{"compound": "Sc/Ta-codoped Hf0.5Zr0.5O2 in the antipolar Pbca phase, 6.25 cation% Sc and 6.25 cation% Ta", "system": "stress-free, one quasi-random Hf14Zr14Sc2Ta2O64 cell", "method": "r2SCAN+rVV10", "remark": "not checked against measurements", "total energy relative to the ferroelectric orthorhombic phase (Pca21) [meV per formula unit]": -15.7}
{"compound": "monoclinic HfO2 (space group P21/c) with 50% Zr on the cation sublattice, the dopants stacked plane by plane in adjacent cation planes perpendicular to the c axis of the polar phase", "system": "stress-free, Hf16Zr16O64 cell", "method": "LDA", "remark": "not checked against measurements", "total energy relative to the ferroelectric orthorhombic phase (Pca21) [meV per formula unit]": -44.4}
{"compound": "tetragonal P42/nmc ZrO2 with Al substituting 18.8% of the cation sites and charge-compensating vacancies on 4.69% of the O sites", "system": "stress-free, one quasi-random Zr26Al6O61 cell", "method": "PBEsol", "remark": "the same calculation in r2SCAN+rVV10 missed its lab check; the polar phase is strongly distorted; the tetragonal cell is distorted, and is tetragonal only on average", "total energy relative to the ferroelectric orthorhombic phase (Pca21) [meV per formula unit]": -81.5}
{"compound": "P42/nmc Hf0.5Zr0.5O2 containing 6.25 cation% Gd, 6.25 cation% Ga and compensating vacancies on 3.12% of O sites", "system": "stress-free, one quasi-random Hf14Zr14Gd2Ga2O62 cell", "method": "HSE06 on r2SCAN+rVV10 geometries", "remark": "the same calculation in r2SCAN+rVV10 missed its lab check", "total energy relative to the ferroelectric orthorhombic phase (Pca21) [meV per formula unit]": -17.1}
{"compound": "ZrO2 with the monoclinic P21/c structure and 18.8% cationic substitution by Sn", "system": "stress-free, one quasi-random Zr26Sn6O64 cell", "method": "LDA", "remark": "not checked against measurements", "total energy relative to the ferroelectric orthorhombic phase (Pca21) [meV per formula unit]": -24.5}
{"compound": "Co-doped antipolar orthorhombic Pbca ZrO2 with 9.38% Co on the cation sites and 4.69% charge-compensating O vacancies on the O sites", "system": "stress-free, one quasi-random Zr29Co3O61 cell", "method": "r2SCAN+rVV10", "remark": "not checked against measurements", "total energy relative to the ferroelectric orthorhombic phase (Pca21) [meV per formula unit]": -17.5}
{"compound": "tetragonal P42/nmc phase of ZrO2 in which silicon replaces 12.5% of the cations and fills consecutive cation planes normal to the polar phase's a axis one at a time", "system": "stress-free, Zr28Si4O64 cell", "method": "HSE06 on r2SCAN+rVV10 geometries", "remark": "the same calculation in r2SCAN+rVV10 missed its lab check; the tetragonal cell is distorted, and is tetragonal only on average", "total energy relative to the ferroelectric orthorhombic phase (Pca21) [meV per formula unit]": -58.3}
{"compound": "Sc-doped antipolar orthorhombic Pbca Hf0.5Zr0.5O2 with 12.5% Sc on the cation sites and 3.12% charge-compensating O vacancies on the O sites", "system": "stress-free, one quasi-random Hf14Zr14Sc4O62 cell", "method": "LDA", "remark": "not checked against measurements", "total energy relative to the ferroelectric orthorhombic phase (Pca21) [meV per formula unit]": -2.5}
{"compound": "antipolar orthorhombic (Pbca) ZrO2 with Gd on 6.25% of the cation sites, Ce on 3.12% of the cation sites and compensating vacancies on 1.56% of the O sites", "system": "stress-free, one quasi-random Zr29Gd2CeO63 cell", "method": "PBEsol", "remark": "not checked against measurements", "total energy relative to the ferroelectric orthorhombic phase (Pca21) [meV per formula unit]": -4.0}
{"compound": "monoclinic (P21/c) ZrO2 with Ta on 3.12% of cation sites and N on 1.56% of anion sites", "system": "stress-free, one quasi-random Zr31TaO63N cell", "method": "PBEsol", "remark": "not checked against measurements", "total energy relative to the ferroelectric orthorhombic phase (Pca21) [meV per formula unit]": -55.6}
{"compound": "monoclinic (P21/c) Hf0.5Zr0.5O2 with Ga on 6.25% of the cation sites and F on 3.12% of the anion sites", "system": "stress-free, one quasi-random Hf15Zr15Ga2O62F2 cell", "method": "PBEsol", "remark": "not checked against measurements", "total energy relative to the ferroelectric orthorhombic phase (Pca21) [meV per formula unit]": -48.1}
{"compound": "Hf0.5Zr0.5O2, tetragonal, S.G. P42/nmc, cation sites 6.25% Al and 6.25% Ta", "system": "stress-free, one quasi-random Hf14Zr14Al2Ta2O64 cell", "method": "HSE06 on r2SCAN+rVV10 geometries", "remark": "the same calculation in r2SCAN+rVV10 missed its lab check; the tetragonal cell is distorted, and is tetragonal only on average", "total energy relative to the ferroelectric orthorhombic phase (Pca21) [meV per formula unit]": 10.1}
{"compound": "tetragonal (P42/nmc) Hf0.5Zr0.5O2 with Mg on 3.12% of the cation sites and compensating vacancies on 1.56% of the O sites", "system": "stress-free, one quasi-random Zr16Hf15MgO63 cell", "method": "LDA", "remark": "the same calculation in r2SCAN+rVV10 missed its lab check", "total energy relative to the ferroelectric orthorhombic phase (Pca21) [meV per formula unit]": 22.6}
{"compound": "Hf0.5Zr0.5O2 in the antipolar Pbca structure with a cation-site C doping level of 6.25%", "system": "stress-free, one quasi-random Hf15Zr15C2O64 cell", "method": "LDA", "remark": "not checked against measurements", "total energy relative to the ferroelectric orthorhombic phase (Pca21) [meV per formula unit]": -8.5}
{"compound": "P42/nmc Hf0.5Zr0.5O2 containing 12.5 cation% La, 6.25 cation% Ge and compensating vacancies on 3.12% of O sites", "system": "stress-free, one quasi-random Hf13Zr13La4Ge2O62 cell", "method": "LDA", "remark": "the same calculation in r2SCAN+rVV10 missed its lab check; the tetragonal cell is distorted, and is tetragonal only on average", "total energy relative to the ferroelectric orthorhombic phase (Pca21) [meV per formula unit]": -39.2}
{"compound": "Sb-doped monoclinic Hf0.5Zr0.5O2 (P21/c) with Sb on 6.25% of cation sites and charge-compensating vacancies on 1.56% of O sites", "system": "stress-free, one quasi-random Hf15Zr15Sb2O63 cell", "method": "r2SCAN+rVV10", "remark": "not checked against measurements", "total energy relative to the ferroelectric orthorhombic phase (Pca21) [meV per formula unit]": -20.8}